DFT results

[PBEsol on r2SCAN+rVV10 geometries] a free-standing (101) film of 6 cation layers cut from tetragonal (P42/nmc) ZrO2, indexed on a 3.6 × 3.6 × 5.2 Å cell, bare, doped with 1 Zn for Zr and 1 O vacancy per 45 Å² cell, dopants in the second cation layer (remark: not checked against measurements): Zn solution energy with wurtzite ZnO as source and monoclinic ZrO2 as sink = 0.588 eV per Zn, change in E_vac(dopant side) − E_vac(far side) due to doping = -0.79 eV